DFT results

[scalar-relativistic ωB97M-V] pair of neutral Se and Rh atoms in vacuum, lowest electronic state found, relative to the separate atoms (remark: not checked against measurements): interaction energy ΔE_int at 0.7 Å = 716.2 eV, interaction energy ΔE_int at 0.8 Å = 441.7 eV, interaction energy ΔE_int at 0.9 Å = 276.9 eV, interaction energy ΔE_int at 1 Å = 172.3 eV, interaction energy ΔE_int at 1.1 Å = 105.6 eV, interaction energy ΔE_int at 1.2 Å = 64.35 eV
[scalar-relativistic PBE0] an isolated pair of neutral Al and K atoms, lowest electronic state found, relative to the separate atoms (remark: not checked against measurements): interaction energy ΔE_int at 1.5 Å = 12.33 eV, interaction energy ΔE_int at 1.6 Å = 8.866 eV, interaction energy ΔE_int at 1.8 Å = 4.752 eV, interaction energy ΔE_int at 2 Å = 2.533 eV, interaction energy ΔE_int at 2.2 Å = 1.232 eV, interaction energy ΔE_int at 2.4 Å = 0.465 eV
[scalar-relativistic PBE0] pair of neutral Ca and Pt atoms in vacuum, lowest electronic state found, relative to the separate atoms (remark: not checked against measurements; lacks spin-orbit coupling, which matters here): interaction energy ΔE_int at 1.6 Å = 5.215 eV, interaction energy ΔE_int at 1.8 Å = -0.510 eV, interaction energy ΔE_int at 2 Å = -2.731 eV
[scalar-relativistic MP2] an isolated pair of neutral Zr and Sn atoms, lowest electronic state found, relative to the separate atoms (remark: not checked against measurements): interaction energy ΔE_int at 1 Å = 233.6 eV, interaction energy ΔE_int at 1.1 Å = 154.7 eV, interaction energy ΔE_int at 1.2 Å = 104.0 eV, interaction energy ΔE_int at 1.3 Å = 70.19 eV, interaction energy ΔE_int at 1.4 Å = 47.35 eV, interaction energy ΔE_int at 1.5 Å = 31.67 eV
[scalar-relativistic ωB97M-V] an isolated pair of neutral Al and Mo atoms, lowest electronic state found, relative to the separate atoms (remark: not checked against measurements): interaction energy ΔE_int at 0.5 Å = 1071.5 eV, interaction energy ΔE_int at 0.6 Å = 599.6 eV, interaction energy ΔE_int at 0.7 Å = 365.6 eV, interaction energy ΔE_int at 0.8 Å = 236.2 eV, interaction energy ΔE_int at 0.9 Å = 156.1 eV, interaction energy ΔE_int at 1 Å = 102.4 eV
[scalar-relativistic LDA] an isolated pair of neutral Ti and Os atoms, lowest electronic state found, relative to the separate atoms (remark: not checked against measurements): interaction energy ΔE_int at 0.3 Å = 9349.0 eV, interaction energy ΔE_int at 0.35 Å = 6243.6 eV, interaction energy ΔE_int at 0.4 Å = 4264.8 eV, interaction energy ΔE_int at 0.45 Å = 2981.5 eV, interaction energy ΔE_int at 0.5 Å = 2139.6 eV, interaction energy ΔE_int at 0.6 Å = 1169.5 eV
[scalar-relativistic MP2] pair of neutral Be and Ge atoms in vacuum, lowest electronic state found, relative to the separate atoms (remark: not checked against measurements; less sure, as one determinant describes the pair poorly): interaction energy ΔE_int at 2 Å = -0.943 eV
[scalar-relativistic r2SCAN] an isolated pair of neutral He and Y atoms, lowest electronic state found, relative to the separate atoms (remark: not checked against measurements): interaction energy ΔE_int at 0.7 Å = 77.35 eV, interaction energy ΔE_int at 0.8 Å = 50.48 eV, interaction energy ΔE_int at 0.9 Å = 34.06 eV, interaction energy ΔE_int at 1 Å = 23.29 eV, interaction energy ΔE_int at 1.1 Å = 15.94 eV, interaction energy ΔE_int at 1.2 Å = 10.84 eV
[scalar-relativistic CCSD(T)] pair of neutral Ir and Tl atoms in vacuum, lowest electronic state found, relative to the separate atoms (remark: not checked against measurements; lacks spin-orbit coupling, which matters here; less sure, as one determinant describes the pair poorly): interaction energy ΔE_int at 1.8 Å = 9.431 eV, interaction energy ΔE_int at 2.2 Å = -0.735 eV
[scalar-relativistic LDA] pair of neutral C and Pt atoms in vacuum, lowest electronic state found, relative to the separate atoms (remark: not checked against measurements; lacks spin-orbit coupling, which matters here): interaction energy ΔE_int at 0.8 Å = 123.6 eV, interaction energy ΔE_int at 0.9 Å = 67.34 eV, interaction energy ΔE_int at 1 Å = 35.05 eV, interaction energy ΔE_int at 1.1 Å = 16.06 eV, interaction energy ΔE_int at 1.2 Å = 4.768 eV, interaction energy ΔE_int at 1.3 Å = -1.878 eV
[scalar-relativistic MP2] pair of neutral Ga and Pt atoms in vacuum, lowest electronic state found, relative to the separate atoms (remark: not checked against measurements; lacks spin-orbit coupling, which matters here): interaction energy ΔE_int at 1.6 Å = 6.354 eV, interaction energy ΔE_int at 1.8 Å = -1.073 eV, interaction energy ΔE_int at 2 Å = -3.606 eV
[scalar-relativistic LDA] pair of neutral Ni and Tc atoms in vacuum, lowest electronic state found, relative to the separate atoms (remark: not checked against measurements): interaction energy ΔE_int at 0.3 Å = 7725.3 eV, interaction energy ΔE_int at 0.35 Å = 5184.0 eV, interaction energy ΔE_int at 0.4 Å = 3594.7 eV, interaction energy ΔE_int at 0.45 Å = 2558.2 eV, interaction energy ΔE_int at 0.5 Å = 1874.0 eV, interaction energy ΔE_int at 0.6 Å = 1009.7 eV